DFT (PBE) predicts that AuCuI₄ [P2/c, no. 13] has a mean atomic volume of 40.0 Å^3/atom.
r2SCAN+rVV10 predicts that InMg₂LiTe₄ [Pc, no. 7] has a mean atomic volume of 33.1 Å^3/atom.
r2SCAN+U gives CrK₂F₄ [I4/mmm, no. 139] a mean atomic volume of 15.9 Å^3/atom.
r2SCAN+rVV10 gives PbBa₂I₃F₃ [P4/nmm, no. 129] a mean atomic volume of 27.4 Å^3/atom.
r2SCAN meta-GGA predicts that SrCa2Ga6 [P6/mmm] has a mean atomic volume of 23.8 Å^3/atom.
r2SCAN meta-GGA predicts that Hg₂Cs₂I₅Br [P1, no. 1] (without spin polarization) has a mean atomic volume of 50.9 Å^3/atom.
r2SCAN meta-GGA gives TiCoBe2 [F-43m] a mean atomic volume of 10.7 Å^3/atom.
r2SCAN meta-GGA gives LaMnNi4 [Cccm] a mean atomic volume of 14.8 Å^3/atom.